| Formula | Space group | System | Functional | Remark | Result | experiment |
|---|---|---|---|---|---|---|
| C54 TiSi2 | Fddd | neutral Si vacancy, 36-atom cell | PBE | - | mean outward shift of the defect site's first shell of neighbours -0.024 Å; largest shift of a host atom 0.107 Å | - |
| PbCl2-type BaCl2(001) | - | slab thickness = 14.0 Å | r2SCAN | doubtful: it includes the strain energy of another functional's geometry | surface energy 0.32 J/m2 | - |
| HfS2 | P6_3mc | freestanding sheet, 2-layer slab | PBE | - | electron affinity 5.25 eV | - |
| hexagonal Na3Sb(0001) | P6_3/mmc | slab thickness = 18.9 Å | LDA | - | calculated smallest direct gap 0.457 eV | Na3Sb (hexagonal, Na3As type, P63/mmc): band gap = 1.1 eV (n-type) |
| CdZn2O3 | P6_3mc | neutral vacant oxygen site (VO) (next to 3 Cd and 1 Zn), 48-atom simulation cell | r2SCAN | - | calculated widest gap near the Fermi level 0.528 eV; calculated gap between filled and empty levels 0.528 eV | - |
| Zr2CN | P4/mmm | neutral Zr vacancy (next to 4 C and 2 N), 32-atom cell, from the pure elements | PBEsol | - | defect formation energy 6.86 eV | - |
| Pd5GaAs | P4/mmm | zinc substituting for gallium (ZnGa), on 1 of 4 sublattice sites | PBEsol | - | substitution energy 0.55 eV | - |
| VCo2Sn(110) | Fm-3m | slab thickness = 4.2 Å | r2SCAN | doubtful | work function 4.50 eV | - |
| BaPbHf2O6 | I-42m | - | HSE06@PBE | - | calculated band gap 4.63 eV | - |
| Ga3Al3P2As4 | Cm | - | GFN1-xTB (tight binding) | - | shear modulus (Hill average) 32.18 GPa; Young's modulus (Hill average) 82.69 GPa; Poisson's ratio (Hill average) 0.285; Vickers hardness (empirical estimate) 4.859 GPa | - |
| Tl2Ga2Se3Te | P3m1 | Hg substituting for Tl (next to 3 Se and 1 Tl), 1 in 8 | PBE+D3(BJ) | - | lattice constant a 3.983 Å; lattice constant c 16.43 Å; mean distance from the doped site to its 4 nearest neighbours 2.679 Å; change in volume per atom -1.217 % | - |
| CaBi2 | - | (001)-oriented film, approximately 9 Å thick, with Ba on the outermost Ca sites | LDA (VWN) | doubtful | density of states within about 0.2 eV of the Fermi level 0.448 states/eV per atom | - |